Computed values

optB88-vdW//r²SCAN+rVV10 predicts that the reaction O-H* + Ru(EtCp)2 → O-Ru(EtCp)* + EtCpH (Ru(EtCp)2 = bis(ethylcyclopentadienyl)ruthenium) at a full inhibitor layer of 1,3-dimethylimidazol-2-ylidene (bound by IMe + H* → C5H9N2*; 0.7 per nm²) on non-crystalline SiO2 with 4.1 surface OH groups per square nanometer (in-plane cell area 1.45 nm²) (remark: not checked against measurements; one patch of a glass that a learned potential made; the slab has a lower form) has a transition-state energy (relative to the separated reactants) of 0.65 eV, an activation barrier (from the adsorbed state) of 1.86 eV, a reaction energy (from the separated reactants to the adsorbed products) of -0.33 eV and a reaction energy (from the separated reactants to the separated products) of 1.54 eV.